DFT results

| crystal | system | method | result |
|---|---|---|---|
| gas-phase ligand exchange Cu(dmap)2 + AlH(CH3)2 → CuH(dmap) + Al(dmap)(CH3)2 | dmap: 1-dimethylamino-2-propoxide | ωB97X-D3(BJ) | d(Cu-O) for the reacting bond of reactant 1 1.88 angstrom; Cu–O Mayer bond order in the first reactant (reacting bond) 1.17; Hirshfeld atomic charge on copper in reactant 1 0.57 e; d(Al–H) of the reacting bond in the second reactant 1.59 angstrom; Mayer bond order in reactant 2 of the Al–H bond involved in the reaction 0.94; Hirshfeld (stockholder) charge of aluminum in the second reactant 0.55 e |
| the reactant complex of the gas-phase protolysis Cu(acac)2 + (CH3)3CNH2 → Cu((CH3)3CNH)(acac) + Hacac | doublet; Hacac: acetylacetone (enol), acac: acetylacetonate | ωB97X-D3(BJ) | Cu–O distance (bond broken in the reaction) 1.95 angstrom; Cu-O Mayer bond order (bond broken by the reaction) 1.08; H–N distance (bond broken in the reaction) 1.02 angstrom; H-N Mayer bond order (bond broken by the reaction) 0.97; Cu-N internuclear distance for the bond formed in going from reactants to products 2.32 angstrom; Mayer bond order of the Cu–N bond formed in the reaction 0.21 |